DFT results

## dual cation-doped m-ZrO2 (P21/c) with La on 3.12% and Al on 3.12% of cation sites and charge-compensating vacancies on 1.56% of O sites, zero stress, one Zr30LaAlO63 special quasirandom structure (SQS)
DFT (PBEsol) results
remark: not checked against measurements
energy difference from the polar Pca2_1 phase, E − E(Pca2_1): -36.5 meV per formula unit

## gas-phase electron-impact dissociative ionization e + SiCl2(NH2) → SiCl2⁺ + NH2 + 2e
ωB97M-V//ωB97X-D3(BJ) results
remark: not checked against measurements
thermochemical onset at 0 K: 12.24 eV

## silver(650) surface [Fm-3m, No. 225], stepped surface with (110) terraces, unreconstructed
LDA on rescaled PBEsol geometries results
remark: not checked against measurements
work function φ: 4.55 eV
expt.: Ag (Fm-3m): work function 4.7 eV (clean surface)

## pair of neutral C and Ir atoms in vacuum, classical trajectories on the repulsive branch of the lowest potential curve found, at the stated c.m. energy
scalar-relativistic LDA results
remark: not checked against measurements
momentum transfer cross-section σmt at a collision energy of 100 eV: 2.50 Å²
momentum transfer cross-section σmt at a collision energy of 300 eV: 1.59 Å²
momentum transfer cross-section σmt at a collision energy of 1000 eV: 0.809 Å²
momentum transfer cross-section σmt at a collision energy of 3000 eV: 0.380 Å²

## PH3 adsorbate on a fluorinated m-HfO2(-111) slab, 18.3 F atoms/nm², coverage 0.76 × 10¹⁴ cm⁻², molecular state
RPA+rSE@PBEsol//r2SCAN+rVV10 results
remark: not checked against measurements; the surface is metastable, as it has a lower form; a bond of the surface opens
energy of adsorption, negative when adsorption is favorable: -0.68 eV

## 4H-silicon carbide [P63mc, No. 186], interstitial P, 4H host, 1×10²⁰ defects per cm³ in charge state +1, single-mode RTA at 300 K, scattering by free electrons and holes omitted
PBEsol (partly with r2SCAN force constants) + T-matrix and Boltzmann transport results
remark: the same calculation in r2SCAN missed its lab check on dopants that give free carriers; the defect's scattering is probably a little low; from a small supercell, whose images affect the defect strongly
frequency up to which the spectral thermal conductivity integrates to 50% of κ_lat: 2.3 THz
MFP at the 50% point of the phonon thermal conductivity accumulation function: 1800 nm

## Ru(0001) (clean) vs. a-Al2O3 (7.2 OH nm⁻²), initial uptake of trimethylaluminium after the inhibitor aniline (100 Pa; a full layer wherever it stays), precursor supplied at 10 Pa
transition-state theory on r2SCAN+rVV10 (no better than guessing on published processes) results
remark: this method missed its lab check on sticking probabilities; first steps on ideal surfaces, not a film's selectivity; one patch of a glass that a learned potential made; the slab has a lower form; this approach missed its lab check on selectivity; uptake on Ru(0001) may be too high
log10 of the relative uptake rate on Ru(0001) versus Al2O3 at 150 °C: 0.0

## isolated Cu(ads) at step B (triangular microfacet) of Ru(0001)
r2SCAN+rVV10 results
remark: the slab's magnetism may be an artefact
energy change for attachment to the step from the lower terrace, relative to the terrace site: -0.551 eV